BaAgInSn2 [I-4m2] by r2SCAN → magnetic moment 0.00 μB/atom
Hf2Zn [I4/mmm], (102) surface by r2SCAN → work function φ 4.12 eV
MnAl2 [P4/mmm] by r2SCAN → largest site-resolved magnetic moment 2.35 Bohr magnetons, magnetic polarization J 0.00 T, spin polarization ratio at the Fermi energy (absolute value) 0.00 %, energy gain of the FM state over the most stable alternative spin configuration -41 meV per magnetic atom
AgTaP2O6(P2O7) [P212121] by an optimally tuned hybrid (PBE-based) → optimally tuned αSR 47.8 %, spread of the WF selected for tuning 2.16 Å²
Sc5PSe4 [I4/m] by r2SCAN+rVV10 → ΔEf -1.86 eV atom⁻¹
TiTaNi6 [P-6m2] by r2SCAN → elongation of the crystal's equilibrium form 1, Wulff shape flatness 1.02, surface area fraction of the dominant form on the equilibrium crystal shape 35 %, Wulff-averaged surface energy 2.55 J/m2, formation energy of a 5 nm nanoparticle -0.157 eV atom⁻¹, equilibrium crystal shape (ECS) sphericity Ψ 0.95
CsBiMgSe3 [Cmcm] by HSE06 → calculated band gap 1.57 eV
Pb11HgSn4Te16 [Cm] by HSEsol → crystal density 7.87 g/cc, energy above the convex hull of competing phases 22 meV/atom